Calculated properties

Task: estimate the PET-OMat-S (machine-learned potential) result for Ta2Pd4Ag3 [C2/m].
Answer: minimum optical phonon frequency ω<sub>min</sub> at the Γ point (imaginary modes negative) 72.70 cm-1

Task: estimate the PET-MAD-S 1.6 (machine-learned potential) result for Cd<sub>3</sub>SeTe<sub>2</sub> [I-4m2, tetragonal] (in the unit cell of Hg<sub>3</sub>SeTe<sub>2</sub>).
Answer: minimum optical phonon frequency ω<sub>min</sub> at the Γ point (imaginary modes negative) 27.83 cm-1